DFT results

crystal  symmetry  method  V/N [Å3/atom]
CdZn4Se2Te3  Cm  Stillinger-Weber (force field)  27.1
SnZnAsSb  Cc, no. 9  HSE06 hybrid DFT  28.5